With DFT-r2SCAN, we obtain for NiUSi (space group Pnma) a heat of formation of -0.53 eV atom⁻¹.